Simulation summary

Calculations on LaAuO₂ (P6₃/mmc) with DFT-PBEsol (remark: without LO-TO splitting) yield a highest phonon wavenumber at q = 0 (without LO–TO splitting) of 655 cm^-1.